Simulation summary

## V3W4N7 (P3m1), -1.6% uniaxial strain along [0001]
DFT-r2SCAN results
cell parameter a: 2.825 Å
unit-cell edge length c: 19.09 Å
theoretical density: 12.41 g/cm3
average nearest-neighbor distance: 2.114 Å
shortest center-to-vertex distance in the V coordination polyhedron: 2.068 Å
largest V–ligand distance in the first coordination shell: 2.107 Å